First-principles data

## Mo3Si (#223), Re in solid solution, rich limits set by the pure elements or spontaneous vacancies, ignoring other compounds
optB86b-vdW on r²SCAN geometries results
remark: the same calculation in r2SCAN missed its lab check
equilibrium activation energy Q for diffusion via Mo vacancies in the Mo-rich limit, measured from its lowest-energy site: 4.88 eV
equilibrium activation energy for diffusion by the Mo vacancy mechanism, relative to its most stable site (Si-rich limit): 4.48 eV